Calculated properties

crystal, space group, case, functional, isotropic ¹¹B hyperfine coupling constant [MHz], axial part b of the boron-11 hyperfine tensor (where A∥ = a + 2b) [MHz], CQ(¹¹B) [MHz], Voronoi spin population of the atom [electrons]
BN, F-43m, "vacancy of B, charge -2, spin 1/2, about C3v symmetry, nucleus: B with 4 N at 1.48 to 1.61 Å, 4.02 Å from the atom with the most spin, mean of 3 alike", DD-PBE0 on HSE06 geometries, 0.26, 0.72, -1.28, 0.003